{"compound": "bulk diffusion of Ar in fcc Rh", "method": "RPBE", "remark": "the same calculation in r2SCAN missed its lab check", "sum of migration energy and any defect formation energy [eV]": 2.54}
{"compound": "C diffusion along the coincidence interface of Mo(001) with TiN(001)", "system": "near-coincidence 8:9 cell, rotated through 45°, TiN layer under -0.7% and -0.7% in-plane strain", "method": "r²SCAN", "remark": "this method missed its lab check; an idealized interface", "Q ∥ [010] (incl. any defect formation) [eV]": 2.27, "Q ∥ [-100] (incl. any defect formation) [eV]": 2.27, "minimum activation energy over directions, referenced to bulk diffusion [eV]": 0.95, "minimum Qgb plus segregation energy, relative to lattice diffusion [eV]": -1.30}
{"compound": "Cl diffusion along the coincidence interface of Cu(001) with TiN(001)", "system": "near-coincidence 13:9 cell, rotated through 33.7°, TiN layer under 1.5% and 1.5% in-plane strain", "method": "r²SCAN", "remark": "this method missed its lab check; an idealized interface", "Q ∥ [110] (incl. any defect formation) [eV]": 0.82, "Q ∥ [-110] (incl. any defect formation) [eV]": 0.82}
{"compound": "diffusion of P along the coincidence interface between Ir(111) and N-terminated TiN(111)", "system": "near-coincidence 16:13 cell, rotated through 13.9°, TiN layer under 0.8% and 0.8% in-plane strain", "method": "r²SCAN", "remark": "this method missed its lab check; an idealized interface", "Q ∥ [-101] (incl. any defect formation) [eV]": 1.49, "Q ∥ [1-21] (incl. any defect formation) [eV]": 1.49, "minimum activation energy over directions, referenced to bulk diffusion [eV]": -0.64, "minimum Qgb plus segregation energy, relative to lattice diffusion [eV]": -3.29}
{"compound": "S diffusion along the coincidence interface of Ir(111) with N-terminated wurtzite AlN(000-1)", "system": "near-coincidence 4:3 cell, rotated through 30°, AlN layer under 1% and 1% in-plane strain", "method": "GGA-PBEsol", "remark": "the same calculation in r2SCAN missed its lab check; an idealized interface", "Q ∥ [-101] (incl. any defect formation) [eV]": 1.78, "Q ∥ [1-21] (incl. any defect formation) [eV]": 1.78, "minimum activation energy over directions, referenced to bulk diffusion [eV]": -1.23, "minimum Qgb plus segregation energy, relative to lattice diffusion [eV]": -3.84}
{"compound": "W self-diffusion along the Σ5 (001) twist grain boundary in bcc W", "method": "r²SCAN", "remark": "this method missed its lab check", "Q ∥ [310] (incl. any defect formation) [eV]": 2.39, "Q ∥ [-130] (incl. any defect formation) [eV]": 2.39, "minimum activation energy over directions, referenced to bulk diffusion [eV]": -3.10}
{"compound": "tin diffusion along the (10-11)[1-210] symmetric tilt grain boundary in hexagonal close-packed ruthenium", "method": "RPBE", "remark": "the same calculation in r2SCAN missed its lab check", "Q ∥ [1-210] (incl. any defect formation) [eV]": 3.23, "Q ∥ [10-1-2] (incl. any defect formation) [eV]": 3.88, "minimum activation energy over directions, referenced to bulk diffusion [eV]": -1.22, "minimum Qgb plus segregation energy, relative to lattice diffusion [eV]": -1.45}
{"compound": "Cu diffusion in bulk Ir", "method": "GGA-PBEsol", "remark": "the same calculation in r2SCAN missed its lab check", "sum of migration energy and any defect formation energy [eV]": 4.36}
{"compound": "diffusion of nickel in bulk copper", "method": "RPBE", "remark": "the same calculation in r2SCAN missed its lab check", "sum of migration energy and any defect formation energy [eV]": 1.98}
{"compound": "O diffusion along the coincidence interface of Mo(110) with N-terminated wurtzite AlN(000-1)", "system": "near-coincidence 6:5 cell, rotated through 19.5°, AlN layer under 1.4% and -0.6% in-plane strain", "method": "GGA-PBEsol", "remark": "the same calculation in r2SCAN missed its lab check; an idealized interface", "Q ∥ [-111] (incl. any defect formation) [eV]": 2.12, "Q ∥ [1-12] (incl. any defect formation) [eV]": 2.12}
{"compound": "N diffusion along the coincidence interface of Cu(111) with N-terminated WC-type TaN(0001)", "system": "matched at 4:3 surface cells, rotated by 30°, TaN strained by -0.6% and -0.6%", "method": "r²SCAN", "remark": "this method missed its lab check; an idealized interface", "Q ∥ [-101] (incl. any defect formation) [eV]": 1.13, "Q ∥ [1-21] (incl. any defect formation) [eV]": 1.13, "minimum activation energy over directions, referenced to bulk diffusion [eV]": 0.05, "minimum Qgb plus segregation energy, relative to lattice diffusion [eV]": -0.01}
{"compound": "Cl diffusion along the Σ17 (530)[001] symmetric tilt grain boundary in bcc Mo", "method": "r²SCAN", "remark": "this method missed its lab check", "Q ∥ [001] (incl. any defect formation) [eV]": 1.55, "Q ∥ [3-50] (incl. any defect formation) [eV]": 2.33, "minimum activation energy over directions, referenced to bulk diffusion [eV]": -1.52, "minimum Qgb plus segregation energy, relative to lattice diffusion [eV]": -3.56}
{"compound": "Sn diffusion along the coincidence interface of Cu(111) with C-terminated 3C-SiC(-1-1-1)", "system": "near-coincidence 13:9 cell, rotated through 13.9°, SiC layer under -1.4% and -1.4% in-plane strain", "method": "GGA-PBEsol", "remark": "the same calculation in r2SCAN missed its lab check; an idealized interface", "Q ∥ [-101] (incl. any defect formation) [eV]": 1.61, "Q ∥ [1-21] (incl. any defect formation) [eV]": 1.61, "minimum activation energy over directions, referenced to bulk diffusion [eV]": -0.16, "minimum Qgb plus segregation energy, relative to lattice diffusion [eV]": -0.41}
{"compound": "Si transport along the coincidence interface of Cu(111) with β-Si3N4(0001)", "system": "near-coincidence 9:1 cell, rotated through 0°, Si3N4 layer under -0.3% and -0.3% in-plane strain", "method": "r²SCAN", "remark": "this method missed its lab check; an idealized interface", "Q ∥ [-101] (incl. any defect formation) [eV]": 1.83, "Q ∥ [1-21] (incl. any defect formation) [eV]": 1.83}
{"compound": "Al diffusion along the coincidence interface of Ru(0001) with Si-terminated 3C-SiC(111)", "system": "matched at 4:3 surface cells, rotated by 30°, SiC strained by 1.4% and 1.4%", "method": "RPBE", "remark": "the same calculation in r2SCAN missed its lab check; an idealized interface", "Q ∥ [2-1-10] (incl. any defect formation) [eV]": 3.54, "Q ∥ [01-10] (incl. any defect formation) [eV]": 3.54}
{"compound": "Ti diffusion along the coincidence interface of Ru(0001) with two sheets of graphene", "system": "matched at 13:16 surface cells, rotated by 13.9°, graphene strained by -1% and -1%", "method": "r2SCAN+rVV10", "remark": "the same calculation in r2SCAN missed its lab check; an idealized interface", "Q ∥ [2-1-10] (incl. any defect formation) [eV]": 3.25, "Q ∥ [01-10] (incl. any defect formation) [eV]": 3.25, "minimum activation energy over directions, referenced to bulk diffusion [eV]": -2.03, "minimum Qgb plus segregation energy, relative to lattice diffusion [eV]": -2.96}